Simulation summary

ilmenite-type O3SnZn, +3% (0001) biaxial strain, out-of-plane dimension fixed | rigid-ion Morse (force field) | strain energy: 23.31 meV atom⁻¹ | average in-plane stress (tensile positive): 10.26 GPa